PBEsol gives the (110) face of B19 MgCd (8.2 Å thick film) a N(E) within ~0.2 eV of E_F of 0.380 states/eV per atom.

PBEsol gives the (010) face of Co1 Ge1 Ni1 Si1 (space group P21/m) (4.9 Å thick film) a N(E) within ~0.2 eV of E_F of 0.641 states/eV per atom.

PBE gives a (11-20) film of MgLu (about 10 Å thick) a N(E) within ~0.2 eV of E_F of 1.368 states/eV per atom.

r2SCAN gives C2 Nb1 Ta1 (space group P-6m2) a N(E) within ~0.2 eV of E_F of 0.408 states/eV per atom and a Fermi velocity averaged over the Fermi surface of 6.501 10⁵ m/s.